r2SCAN predicts that Chevrel phase InMo6Se8 (space group R-3) has a shear modulus of 16 GPa and an elastic modulus (E) of 42 GPa. r2SCAN predicts that PtScSi (space group P-62m) has a shear modulus of 90 GPa and an elastic modulus (E) of 228 GPa. r²SCAN+rVV10 gives BaSe4Ta2 (space group Pmm2) a shear modulus of 35 GPa and an elastic modulus (E) of 89 GPa. r2SCAN gives Al4Co2Ni (space group P4/mmm) a shear modulus of 95 GPa and an elastic modulus (E) of 233 GPa. r2SCAN predicts that Fe3InO6 (space group Pc) has a shear modulus of 76 GPa and an elastic modulus (E) of 203 GPa. r²SCAN+U predicts that AgF30Fe9Ni (space group P-1) has a shear modulus of 35 GPa and an elastic modulus (E) of 76 GPa. r2SCAN gives ScAu2In (space group Fm-3m) a shear modulus of 25.3 GPa and an elastic modulus (E) of 71 GPa. r²SCAN+rVV10 predicts that Cu3Ga2In3P2S6 (space group P-42c) has a shear modulus of 33 GPa and an elastic modulus (E) of 87 GPa. r2SCAN gives Fe4MnN5 (space group R3m) a shear modulus of 58 GPa and an elastic modulus (E) of 155 GPa. r²SCAN+rVV10 gives FePdSb6 (space group Pn-3) a shear modulus of 59 GPa and an elastic modulus (E) of 147 GPa. PBEsol predicts that Sb4Zr5 (space group P6_3/mcm) has a shear modulus of 57 GPa and an elastic modulus (E) of 147 GPa. r2SCAN gives BCo2Zn (space group P-6m2) a shear modulus of 90 GPa and an elastic modulus (E) of 232 GPa. r²SCAN+U gives Cu8Fe2O7 (space group C2) a shear modulus of 15 GPa and an elastic modulus (E) of 40 GPa. r2SCAN predicts that ClF6 (space group Im-3m) has a shear modulus of 4 GPa and an elastic modulus (E) of 11 GPa. r2SCAN predicts that Ca2PbSe3SnTe (space group Pmmm) has a shear modulus of 29 GPa and an elastic modulus (E) of 73 GPa. r2SCAN gives MgScZrN3 (space group R3m) a shear modulus of 88 GPa and an elastic modulus (E) of 229 GPa.